DFT results

PBEsol gives As2B3Sb (Imm2) (-1.5% [010] uniaxial strain) a lattice constant a of 3.484 Å, a lattice constant b of 10.29 Å, a lattice constant c of 4.954 Å, a density of 5.683 g/cm³, a mean distance to the nearest neighbour of 2.083 Å and a shortest distance from B to its first shell of neighbours of 2.054 Å.
HSE06 predicts that Ag2GaInSe2Te2 (C2) has a lattice constant a of 8.886 Å, a lattice constant b of 11.96 Å, a lattice constant c of 6.214 Å, a density of 5.714 g/cm³, a mean distance to the nearest neighbour of 2.579 Å and a β of the conventional cell of 134.3 °.
r2SCAN gives Ge4SiSn7 (P3m1) a lattice constant a of 4.373 Å, a lattice constant c of 21.52 Å, a density of 5.356 g/cm³, a mean distance to the nearest neighbour of 2.660 Å, a shortest distance from Sn to its first shell of neighbours of 2.615 Å and a longest distance from Sn to its first shell of neighbours of 2.810 Å.
r2SCAN gives CuAu-ordered copper aluminum disulfide (at a pressure of 3 GPa) a lattice constant a of 3.672 Å, a lattice constant c of 5.257 Å, a density of 3.622 g/cm³, a mean distance to the nearest neighbour of 2.255 Å, a shortest distance from Cu to its first shell of neighbours of 2.264 Å and a longest distance from Cu to its first shell of neighbours of 2.264 Å. Experimentally, CuAlS2 (chalcopyrite, I-42d) at ambient pressure has a density of 3.47 g/cm³.